r2SCAN meta-GGA gives RaSnCl5F (Cm, monoclinic) (remark: doubtful: the cell and its end members may not have kept one structure) a mixing enthalpy with respect to R-3 RaSnF6 and R-3 RaSnCl6 of 3.507 meV/atom.